First-principles data

* a-InGaZnO (In:Ga:Zn = 3:2:1), O atom (bonded to 1 In, 1 Ga and 2 Zn; 3.88 Å from the defect) at interstitial H (charge -1; as H on metal; nearest metals In at 1.9 Å, In at 2.2 Å, In at 2.7 Å, In at 2.8 Å and Ga at 2.9 Å): DFT (r2SCAN) (remark: not checked against measurements; a learned potential made the glass; usually not the lowest form at this charge; without the cell's charged background, about 0.2 eV higher per unit of positive charge; with the core hole its sign may differ) initial-state O 1s core-level binding energy shift relative to the O average in the defect-free film 0.16 eV, initial-state contribution to the O 1s binding energy shift, referenced to the same atom with no defect present -0.28 eV
* a-InZnO (In:Zn = 1:2), O atom (bonded to 1 In and 2 Zn; 3.70 Å from the defect) at interstitial H (charge -1; as a hydroxyl; nearest metals Zn at 2.5 Å, Zn at 2.5 Å, In at 2.7 Å, In at 2.9 Å and Zn at 3.0 Å): DFT (r2SCAN) (remark: not checked against measurements; a learned potential made the glass; it may ionize in a larger cell; metals trap two of the electrons, and in HSE06 such forms are almost never as stable as charge +1; includes a lasting rearrangement of the glass; without the cell's charged background, about 0.2 eV higher per unit of positive charge; with the core hole its sign may differ) initial-state O 1s core-level binding energy shift relative to the O average in the defect-free film -0.63 eV, initial-state contribution to the O 1s binding energy shift, referenced to the same atom with no defect present -0.05 eV
* a-InGaO (In:Ga = 3:1), O atom (bonded to 4 In; 2.63 Å from the defect) at an O vacancy holding two H (charge +2; as one H on metal and a hydroxyl; the missing O was bonded to 3 In and 1 Ga; nearest metals In at 2.1 Å, Ga at 2.2 Å, In at 2.2 Å, In at 2.5 Å and In at 3.4 Å): DFT (r2SCAN) (remark: not checked against measurements; a learned potential made the glass; without the cell's charged background, about 0.2 eV higher per unit of positive charge; with the core hole its sign may differ) initial-state O 1s core-level binding energy shift relative to the O average in the defect-free film 0.23 eV, initial-state contribution to the O 1s binding energy shift, referenced to the same atom with no defect present 0.16 eV
* amorphous In-Zn oxide (In:Zn = 1:5), O atom (bonded to 1 In and 3 Zn; 3.80 Å from the defect) at interstitial H (charge -1; as a hydroxyl; nearest metals Zn at 2.4 Å, Zn at 2.6 Å, Zn at 2.7 Å, Zn at 2.9 Å and Zn at 3.0 Å): DFT (r2SCAN) (remark: not checked against measurements; a learned potential made the glass; it may ionize in a larger cell; metals trap two of the electrons, and in HSE06 such forms are almost never as stable as charge +1; without the cell's charged background, about 0.2 eV higher per unit of positive charge; with the core hole its sign may differ) initial-state O 1s core-level binding energy shift relative to the O average in the defect-free film -0.03 eV, initial-state contribution to the O 1s binding energy shift, referenced to the same atom with no defect present 0.10 eV
* a-InGaO (In:Ga = 2:1), O atom (neighbours Ga at 1.93 Å (which has 5 O), In at 2.08 Å (5 O), Ga at 2.21 Å (4 O), In at 2.40 Å (6 O); 3.01 Å from the defect) at interstitial H (charge -1; as H on metal; nearest metals Ga at 1.6 Å, In at 2.1 Å, Ga at 3.0 Å, Ga at 3.1 Å and Ga at 3.4 Å): DFT (r2SCAN) (remark: not checked against measurements; a learned potential made the glass; usually not the lowest form at this charge; without the cell's charged background, about 0.2 eV higher per unit of positive charge; with the core hole its sign may differ) initial-state O 1s core-level binding energy shift relative to the O average in the defect-free film -0.31 eV, initial-state contribution to the O 1s binding energy shift, referenced to the same atom with no defect present -0.24 eV
* a-GaZnO (Ga:Zn = 1:5), O atom (bonded to 1 Ga and 3 Zn; to 1 Ga and 2 Zn without the defect; 2.89 Å from the defect) at an O vacancy holding one H (charge +1; as H on metal; the missing O was bonded to 4 Zn; nearest metals Zn at 1.6 Å, Zn at 2.0 Å, Zn at 2.1 Å, Zn at 2.9 Å and Zn at 3.5 Å): DFT (r2SCAN) (remark: not checked against measurements; a learned potential made the glass; without the cell's charged background, about 0.2 eV higher per unit of positive charge; with the core hole its sign may differ) initial-state O 1s core-level binding energy shift relative to the O average in the defect-free film -0.27 eV, initial-state contribution to the O 1s binding energy shift, referenced to the same atom with no defect present 0.11 eV
* amorphous Ga-Zn oxide (Ga:Zn = 2:1), O atom (bonded to 1 Ga and 3 Zn; to 1 Ga and 2 Zn without the defect; 2.82 Å from the defect) at an O vacancy holding one H (charge -1; as H on metal; the missing O was bonded to 3 Ga; nearest metals Ga at 1.5 Å, Ga at 1.7 Å, Ga at 2.1 Å, Zn at 3.6 Å and Ga at 3.6 Å): DFT (r2SCAN) (remark: not checked against measurements; a learned potential made the glass; metals trap two of the electrons; without the cell's charged background, about 0.2 eV higher per unit of positive charge; with the core hole its sign may differ) initial-state O 1s core-level binding energy shift relative to the O average in the defect-free film -0.12 eV, initial-state contribution to the O 1s binding energy shift, referenced to the same atom with no defect present 0.41 eV
* a-InGaZnO (In:Ga:Zn = 2:1:1), O atom (neighbours Ga at 1.91 Å (which has 5 O), Ga at 2.02 Å (4 O), In at 2.12 Å (6 O), In at 2.43 Å (7 O); 2.51 Å from the defect) at an O vacancy with one H 2.1 Å away (charge -1; as H on metal; the missing O was bonded to 2 Ga and 1 Zn; the metals nearest to the vacant site are Ga at 1.6 Å, Zn at 1.9 Å, Ga at 1.9 Å, Ga at 2.7 Å and Zn at 3.4 Å): DFT (r2SCAN) (remark: not checked against measurements; a learned potential made the glass; it may ionize in a larger cell; metals trap two of the electrons, and in HSE06 such forms are almost never as stable as charge +1; without the cell's charged background, about 0.2 eV higher per unit of positive charge; with the core hole its sign may differ) initial-state O 1s core-level binding energy shift relative to the O average in the defect-free film 0.17 eV, initial-state contribution to the O 1s binding energy shift, referenced to the same atom with no defect present 0.44 eV
* amorphous In-Zn oxide (In:Zn = 5:1), O atom (bonded to 2 In and 1 Zn; 3.57 Å from the defect) at interstitial H (charge +1; as a hydroxyl; nearest metals In at 2.6 Å, In at 2.7 Å, In at 2.8 Å, In at 2.9 Å and In at 3.1 Å): DFT (r2SCAN) (remark: not checked against measurements; a learned potential made the glass; without the cell's charged background, about 0.2 eV higher per unit of positive charge; with the core hole its sign may differ) initial-state O 1s core-level binding energy shift relative to the O average in the defect-free film -0.44 eV, initial-state contribution to the O 1s binding energy shift, referenced to the same atom with no defect present 0.11 eV
* a-InGaO (In:Ga = 1:1), O atom (bonded to 2 In and 1 Ga; to 2 In and 2 Ga without the defect; 1.69 Å from the defect) at an O vacancy (charge +2; the missing O was bonded to 2 In and 1 Ga; nearest metals In at 1.9 Å, In at 2.3 Å, Ga at 2.6 Å, Ga at 3.1 Å and In at 3.2 Å): DFT (r2SCAN) (remark: not checked against measurements; a learned potential made the glass; without the cell's charged background, about 0.2 eV higher per unit of positive charge; with the core hole its sign may differ) initial-state O 1s core-level binding energy shift relative to the O average in the defect-free film -0.02 eV, initial-state contribution to the O 1s binding energy shift, referenced to the same atom with no defect present 0.03 eV
* a-InGaO (In:Ga = 1:5), O atom (bonded to 3 Ga; 2.15 Å from the defect) at an O vacancy (charge +2; the missing O was bonded to 1 In and 2 Ga; nearest metals Ga at 2.4 Å, Ga at 2.6 Å, In at 2.6 Å, In at 3.0 Å and Ga at 3.1 Å): DFT (r2SCAN) (remark: not checked against measurements; a learned potential made the glass; includes a lasting rearrangement of the glass; without the cell's charged background, about 0.2 eV higher per unit of positive charge; with the core hole its sign may differ) initial-state O 1s core-level binding energy shift relative to the O average in the defect-free film 0.76 eV, initial-state contribution to the O 1s binding energy shift, referenced to the same atom with no defect present 0.59 eV
* a-InGaO (In:Ga = 1:2), O atom (bonded to 1 In and 3 Ga; 2.71 Å from the defect) at an O vacancy holding two H (charge 0; as two H on metals; the missing O was bonded to 2 Ga; nearest metals Ga at 1.7 Å, Ga at 1.9 Å, Ga at 2.6 Å, In at 3.4 Å and In at 3.5 Å): DFT (r2SCAN) (remark: not checked against measurements; a learned potential made the glass; includes a lasting rearrangement of the glass; with the core hole its sign may differ) initial-state O 1s core-level binding energy shift relative to the O average in the defect-free film 0.71 eV, initial-state contribution to the O 1s binding energy shift, referenced to the same atom with no defect present 0.00 eV